Simulation summary

Q: What does r2SCAN+D3(BJ) give for a sheet of trigonal Sn$_{2}$GeSe$_{6}$ (P$\bar{3}$1m, no. 162) (1 layer thick)?
A: The ionization potential is 6.18 eV.

Q: What does DFT-PBE give for a (110) film of LiSi$_{2}$N$_{3}$ (thickness t ≈ 9 Å (ordered-cell indices))?
A: The ionization potential is 5.51 eV.

Task: estimate the DFT-PBEsol result for the (100) surface of Mg2CdO3 (C2/m) (19.8 Å film).
Answer: ionization potential 4.77 eV

Q: What does PBE+D3(BJ) give for the (110) surface of AlSb (F-43m) (8.7 Å film)?
A: The ionization potential is 4.70 eV.
As measured, the (110) surface of AlSb (F-43m) has an ionisation energy of 5.22 eV (single crystal, (110) face, 2e+17 carriers per cm³, 300 K, p-type, photoemission threshold).

Q: What does HSE06@PBE give for a sheet of hexagonal MoSSe (P6$_{3}$mc, no. 186) (1 layer thick) (remark: doubtful)?
A: The ionization potential is 6.18 eV.

Task: estimate the DFT-r2SCAN result for the (010) surface of orthorhombic tantalum pentoxide (Pmmn, no. 59) (film 6.5 angstroms in thickness).
Answer: ionization potential 5.89 eV

Q: What does DFT-r2SCAN give for the (11-20) Cs2TiPCl surface (P-6m2, no. 187) (slab thickness = 6.4 Å)?
A: The ionization potential is 2.94 eV.

Q: What does optB88-vdW give for the (110) surface of cubic rubidium hexafluorosilicate (Fm$\bar{3}$m, no. 225) (film 6.1 angstroms in thickness)?
A: The ionization potential is 8.06 eV.